r²SCAN+rVV10 run on a-Si₃N₄ with an areal density of 4.3 per nm² for NH₂ and 4.3 per nm² for NH, reaction N-H* + MoO2Cl2 → N-MoO2Cl* + HCl at a full inhibitor layer of butyltrihydroxysilane (bound by Si(nBu)(OH)3 + NH2* → SiC4H11O3* + NH3; 3.4 per nm²), 1.16 nm² cell (remark: not checked against measurements; its edge-sharing tetrahedra may be unusually reactive; one patch of a glass that a learned potential made; other bonds change too; the separated products may be too high; the slab has a lower form) finished: reaction energy between isolated reactants and isolated products = 1.50 eV
r²SCAN+rVV10 run on Ru (0001), bare, reaction [CH3O3S]* + HfCl4 → Cl* + [CH3O3S]HfCl3* at a full inhibitor layer of methanesulfonic acid (bound by MeSO3H → CH3SO3* + ½ H2; 5.7 per nm²), 1.57 nm² cell (remark: not checked against measurements) finished: E(adsorbed products) − E(separated reactants) = -0.91 eV
optB88-vdW//rev-vdW-DF2 run on surface reaction SiHI* → SiI* + H* on the Si-terminated MnP-type RhSi(011) surface (axes b < a < c) (remark: not checked against measurements) finished: reaction energy with each species adsorbed separately = 0.11 eV
rev-vdW-DF2 run on cleavage of the bond between Al and N(CH₃)₂ in CpAl(N(CH₃)₂)2* yielding CpAl(N(CH₃)₂)* + N(CH₃)₂* on the Al/Rh-terminated RhAl(110) slab (remark: this method puts whole depositions too far uphill) finished: reaction energy with each species adsorbed separately = 0.04 eV
optB88-vdW//rev-vdW-DF2 run on SiClI₃_ad → SiI₃_ad + Cl_ad on PtSi (011) (Si-terminated, axes b < a < c) (remark: not checked against measurements; a pose with a barely broken bond is lower) finished: reaction energy with each species adsorbed separately = -1.53 eV
r²SCAN+rVV10//rev-vdW-DF2 run on the reaction Al(acac)(CH3)2* → Al(CH3)2* + acac* on Rh(211), acac: acetylacetonate (remark: this method puts whole depositions too far uphill; the slab's lower magnetic state isn't used) finished: reaction energy with each species adsorbed separately = -0.18 eV
RPBE//rev-vdW-DF2 run on reaction cyclo[CH(SiH3)CHCHCHCH]* → cyclo[CH(SiH2)CHCHCHCH]* + H* on Si/Ti-terminated C54-TiSi2(131) (axes a < b < c) (remark: not checked against measurements; an adsorbate has partly split) finished: reaction energy with each species adsorbed separately = -0.07 eV
optB88-vdW//r²SCAN+rVV10 run on bare W(110), reaction HfCl4 → HfCl3* + Cl* at a full inhibitor layer of ethanethiol (bound by EtSH → C2H5S* + ½ H2; 6.1 per nm²), less one molecule per cell,, 1.48 nm² cell (remark: not checked against measurements) finished: E(adsorbed products) − E(separated reactants) = -1.17 eV